Calculated properties

formula  system  functional  remark  result
amorphous Ga-Zn oxide (Ga:Zn = 1:1)  O atom (bonded to 4 Zn; 3.37 Å from the defect) at an O vacancy holding one H (charge +1; as H on metal; the missing O was bonded to 1 Ga and 3 Zn; nearest metals Zn at 1.9 Å, Zn at 1.9 Å, Ga at 2.0 Å, Zn at 2.4 Å and Zn at 3.7 Å)  DFT-r2SCAN  such values missed their lab check; a learned potential made the glass  electric quadrupole coupling constant C_Q of the O-17 nucleus -2.61 MHz; EFG asymmetry parameter η 0.76
amorphous 1:3:6 indium-gallium-zinc oxide  O atom (of a hydroxyl; neighbours Ga at 1.87 Å (which has 5 O), Zn at 2.05 Å (4 O); H at 1.022 Å; 1.02 Å from the defect) at interstitial H (charge +1; as a hydroxyl; nearest metals Ga at 2.4 Å, Ga at 2.5 Å, Zn at 2.6 Å, Zn at 2.7 Å and Ga at 2.9 Å)  HSE06 on r2SCAN geometries  such values missed their lab check; a learned potential made the glass  electric quadrupole coupling constant C_Q of the O-17 nucleus 5.15 MHz; EFG asymmetry parameter η 0.42
amorphous oxide of Ga and Zn in the atomic ratio 1:5  O atom (bonded to 1 Ga and 3 Zn; 2.76 Å from the defect) at an O vacancy with one H 2.4 Å away (charge -1; as H on metal; the missing O was bonded to 4 Zn; the metals nearest to the vacant site are Zn at 1.6 Å, Zn at 1.6 Å, Zn at 1.8 Å, Zn at 2.3 Å and Zn at 3.2 Å)  HSE06 on r2SCAN geometries  such values missed their lab check; a learned potential made the glass; the structure isn't a minimum in HSE06; it may ionize in a larger cell; metals trap two of the electrons, and in HSE06 such forms are almost never as stable as charge +1  electric quadrupole coupling constant C_Q of the O-17 nucleus 5.02 MHz
amorphous 1:2:1 indium-gallium-zinc oxide  O atom (bonded to 1 In, 1 Ga and 1 Zn; 2.78 Å from the defect) at an O vacancy holding two H (charge +2; as one H on metal and a hydroxyl; the missing O was bonded to 2 Ga and 1 Zn; nearest metals Ga at 1.6 Å, Zn at 2.7 Å, Ga at 2.8 Å, Ga at 2.8 Å and Ga at 3.1 Å)  DFT-r2SCAN  such values missed their lab check; a learned potential made the glass  electric quadrupole coupling constant C_Q of the O-17 nucleus 3.55 MHz; EFG asymmetry parameter η 0.23
amorphous 1:4:1 indium-gallium-zinc oxide  O atom (bonded to 3 Ga; 3.02 Å from the defect) at an O vacancy holding one H (charge -1; as H on metal; the missing O was bonded to 3 Ga; nearest metals Ga at 1.7 Å, Ga at 1.7 Å, Ga at 1.7 Å, Ga at 3.5 Å and Ga at 3.7 Å)  LAK on r2SCAN geometries  such values missed their lab check; a learned potential made the glass; metals trap two of the electrons, and in HSE06 such forms are almost never as stable as charge +1  electric quadrupole coupling constant C_Q of the O-17 nucleus 4.01 MHz
amorphous 2:1:1 indium-gallium-zinc oxide  O atom (bonded to 2 In, 1 Ga and 1 Zn; 2.74 Å from the defect) at interstitial H (charge -1; as a hydroxyl; nearest metals Ga at 2.2 Å, Zn at 2.3 Å, In at 2.4 Å, In at 3.0 Å and In at 3.0 Å)  LAK on r2SCAN geometries  such values missed their lab check; a learned potential made the glass; it may ionize in a larger cell; metals trap two of the electrons, and in HSE06 such forms are almost never as stable as charge +1  electric quadrupole coupling constant C_Q of the O-17 nucleus -3.15 MHz
amorphous In-Ga oxide (In:Ga = 1:2)  O atom (bonded to 3 Ga; 2.72 Å from the defect) at interstitial H (charge -1; as a hydroxyl; nearest metals Ga at 2.4 Å, Ga at 2.4 Å, Ga at 2.5 Å, Ga at 2.7 Å and In at 2.9 Å)  LAK on r2SCAN geometries  such values missed their lab check; a learned potential made the glass; metals trap two of the electrons, and in HSE06 such forms are almost never as stable as charge +1; includes a lasting rearrangement of the glass  electric quadrupole coupling constant C_Q of the O-17 nucleus 5.79 MHz
amorphous Ga2O3  O atom (bonded to 4 Ga; 3.35 Å from the defect) at interstitial H (charge -1; as a hydroxyl; nearest metals Ga at 2.5 Å, Ga at 2.6 Å, Ga at 2.9 Å, Ga at 3.2 Å and Ga at 3.2 Å)  HSE06 on r2SCAN geometries  such values missed their lab check; a learned potential made the glass; it may ionize in a larger cell; metals trap two of the electrons; the sign means little, as η is near 1  electric quadrupole coupling constant C_Q of the O-17 nucleus -2.32 MHz
amorphous 3:2:1 indium-gallium-zinc oxide  O atom (bonded to 2 In and 2 Ga at 1.86 to 2.37 Å), defect-free, quenched sample 7  r2SCAN with semicore states  such values missed their lab check; a learned potential made the glass; the sign means little, as η is near 1  electric quadrupole coupling constant C_Q of the O-17 nucleus 2.88 MHz
amorphous oxide of Ga and Zn in the atomic ratio 1:2  O atom (bonded to 1 Ga and 2 Zn; 3.94 Å from the defect) at interstitial H (charge -1; as a hydroxyl; nearest metals Ga at 2.3 Å, Ga at 2.5 Å, Ga at 2.5 Å, Zn at 3.0 Å and Zn at 3.5 Å)  LAK on r2SCAN geometries  such values missed their lab check; a learned potential made the glass; metals trap two of the electrons, and in HSE06 such forms are almost never as stable as charge +1  electric quadrupole coupling constant C_Q of the O-17 nucleus 4.68 MHz
amorphous oxide of In and Ga in the atomic ratio 1:1  O atom (bonded to 2 In and 2 Ga; 2.33 Å from the defect) at interstitial H (charge +1; as a hydroxyl; nearest metals Ga at 2.5 Å, In at 2.7 Å, In at 2.7 Å, Ga at 2.8 Å and In at 3.1 Å)  DFT-r2SCAN  such values missed their lab check; a learned potential made the glass  electric quadrupole coupling constant C_Q of the O-17 nucleus 2.60 MHz; EFG asymmetry parameter η 0.62
amorphous 10:1:1 indium-gallium-zinc oxide  O atom (bonded to 3 In and 1 Zn; 2.77 Å from the defect) at an O vacancy with one H 3.1 Å away (charge -1; as H on metal; the missing O was bonded to 4 In; the metals nearest to the vacant site are In at 1.7 Å, In at 1.9 Å, In at 2.2 Å, In at 3.1 Å and In at 3.7 Å)  DFT-r2SCAN  such values missed their lab check; a learned potential made the glass; it may ionize in a larger cell; metals trap two of the electrons, and in HSE06 such forms are almost never as stable as charge +1  electric quadrupole coupling constant C_Q of the O-17 nucleus -2.46 MHz; EFG asymmetry parameter η 0.65
amorphous oxide of Ga and Zn in the atomic ratio 5:1  O atom (bonded to 2 Ga and 1 Zn; 3.74 Å from the defect) at an O vacancy holding one H (charge +1; as H on metal; the missing O was bonded to 3 Ga; nearest metals Ga at 1.9 Å, Ga at 2.0 Å, Ga at 2.1 Å, Ga at 3.0 Å and Ga at 3.5 Å)  DFT-r2SCAN  such values missed their lab check; a learned potential made the glass; the sign means little, as η is near 1  electric quadrupole coupling constant C_Q of the O-17 nucleus -5.35 MHz; EFG asymmetry parameter η 0.94
amorphous In-Ga oxide (In:Ga = 3:1)  O atom (bonded to 2 In and 1 Ga; 3.75 Å from the defect) at interstitial H (charge -1; as H on metal; nearest metals In at 2.0 Å, In at 2.1 Å, In at 2.1 Å, In at 2.4 Å and In at 4.0 Å)  DFT-r2SCAN  such values missed their lab check; a learned potential made the glass; usually not the lowest form at this charge  electric quadrupole coupling constant C_Q of the O-17 nucleus 5.36 MHz; EFG asymmetry parameter η 0.41
amorphous In-Zn oxide (In:Zn = 2:1)  O atom (bonded to 3 In at 2.05 to 2.21 Å), defect-free, quenched sample 3  LAK on r2SCAN geometries  such values missed their lab check; a learned potential made the glass  electric quadrupole coupling constant C_Q of the O-17 nucleus 2.69 MHz
amorphous 3:1:2 indium-gallium-zinc oxide  O atom (bonded to 3 In and 1 Zn; 3.17 Å from the defect) at an O vacancy holding one H (charge +1; as H on metal; the missing O was bonded to 1 In and 2 Zn; nearest metals Zn at 1.9 Å, Zn at 2.0 Å, In at 2.1 Å, In at 3.3 Å and Ga at 3.4 Å)  HSE06 on r2SCAN geometries  such values missed their lab check; a learned potential made the glass  electric quadrupole coupling constant C_Q of the O-17 nucleus 2.53 MHz
amorphous oxide of In and Zn in the atomic ratio 1:1  O atom (bonded to 4 Zn; 3.49 Å from the defect) at an O vacancy (charge +2; the missing O was bonded to 1 In and 2 Zn; nearest metals Zn at 2.0 Å, In at 2.1 Å, Zn at 2.4 Å, Zn at 3.4 Å and Zn at 3.4 Å)  LAK on r2SCAN geometries  such values missed their lab check; a learned potential made the glass; includes a lasting rearrangement of the glass  electric quadrupole coupling constant C_Q of the O-17 nucleus -1.64 MHz
amorphous oxide of Ga and Zn in the atomic ratio 2:1  O atom (bonded to 1 Ga and 3 Zn; 2.80 Å from the defect) at interstitial H (charge -1; as H on metal; nearest metals Ga at 1.5 Å, Ga at 2.6 Å, Ga at 2.8 Å, Ga at 3.1 Å and Zn at 3.1 Å)  LAK on r2SCAN geometries  such values missed their lab check; a learned potential made the glass; usually not the lowest form at this charge; includes a lasting rearrangement of the glass  electric quadrupole coupling constant C_Q of the O-17 nucleus 2.39 MHz
amorphous 2:1:3 indium-gallium-zinc oxide  O atom (bonded to 2 In, 1 Ga and 1 Zn; 3.05 Å from the defect) at an O vacancy (charge +2; the missing O was bonded to 2 In and 2 Zn; nearest metals In at 2.3 Å, In at 2.6 Å, Zn at 2.7 Å, Zn at 3.0 Å and Zn at 3.1 Å)  LAK on r2SCAN geometries  such values missed their lab check; a learned potential made the glass  electric quadrupole coupling constant C_Q of the O-17 nucleus -2.90 MHz
amorphous In-Ga oxide (In:Ga = 1:5)  O atom (bonded to 3 Ga; 3.70 Å from the defect) at interstitial H (charge -1; as a hydroxyl; nearest metals Ga at 2.3 Å, Ga at 2.5 Å, Ga at 2.6 Å, Ga at 2.7 Å and Ga at 2.7 Å)  HSE06 on r2SCAN geometries  such values missed their lab check; a learned potential made the glass; metals trap two of the electrons, and in HSE06 such forms are almost never as stable as charge +1; includes a lasting rearrangement of the glass  electric quadrupole coupling constant C_Q of the O-17 nucleus 6.62 MHz
amorphous In₂O₃  O atom (bonded to 4 In; 3.92 Å from the defect) at an O vacancy with one H 2.1 Å away (charge -1; as H on metal; the missing O was bonded to 3 In; the metals nearest to the vacant site are In at 1.6 Å, In at 1.8 Å, In at 2.1 Å, In at 3.6 Å and In at 3.8 Å)  HSE06 on r2SCAN geometries  such values missed their lab check; a learned potential made the glass; it may ionize in a larger cell; metals trap two of the electrons, and in HSE06 such forms are almost never as stable as charge +1  electric quadrupole coupling constant C_Q of the O-17 nucleus -2.27 MHz
amorphous oxide of In and Zn in the atomic ratio 1:5  O atom (bonded to 3 Zn; 2.60 Å from the defect) at interstitial H (charge -1; as H on metal; nearest metals Zn at 1.7 Å, Zn at 1.7 Å, Zn at 2.9 Å, Zn at 3.1 Å and Zn at 3.2 Å)  HSE06 on r2SCAN geometries  such values missed their lab check; a learned potential made the glass; usually not the lowest form at this charge  electric quadrupole coupling constant C_Q of the O-17 nucleus 4.63 MHz
amorphous 1:1:4 indium-gallium-zinc oxide  O atom (bonded to 2 In and 2 Zn; 2.88 Å from the defect) at an O vacancy holding one H (charge -1; as H on metal; the missing O was bonded to 1 Ga and 2 Zn; nearest metals Ga at 1.6 Å, Zn at 1.7 Å, Zn at 2.3 Å, Zn at 3.1 Å and Zn at 3.2 Å)  HSE06 on r2SCAN geometries  such values missed their lab check; a learned potential made the glass; metals trap two of the electrons, and in HSE06 such forms are almost never as stable as charge +1  electric quadrupole coupling constant C_Q of the O-17 nucleus 1.28 MHz
amorphous In-Ga-Zn oxide (In:Ga:Zn = 2:3:1)  O atom (neighbours Ga at 1.91 Å (which has 4 O), Ga at 2.12 Å (4 O), In at 2.15 Å (5 O), In at 2.57 Å (6 O); 2.4 Å from the defect) at an O vacancy (charge 0; the missing O was bonded to 2 In and 2 Ga; nearest metals In at 1.9 Å, Ga at 1.9 Å, Ga at 2.4 Å, In at 2.4 Å and In at 3.6 Å)  HSE06 on r2SCAN geometries  such values missed their lab check; a learned potential made the glass  electric quadrupole coupling constant C_Q of the O-17 nucleus 3.73 MHz; EFG asymmetry parameter η 0.42